| Formula | System | Method | Remark | Initial-state adsorption energy Ead (negative for binding) [eV] | Energy of the product state with respect to the non-interacting reactants [eV] | Product energy relative to the separated reactants at the best site found [eV] |
|---|---|---|---|---|---|---|
| α-quartz SiO2(10-10) with 7.6 vicinal silanols per nm² | etch step (*O)2SiF2 + HCl(g) → (*O)SiClF2 + *OH (HCl breaking the Si-O back bond; once the site has reacted with 1 HF), 1.31 nm² cell | RPBE//r2SCAN+rVV10 | not checked against measurements | -0.13 | 0.63 | 0.26 |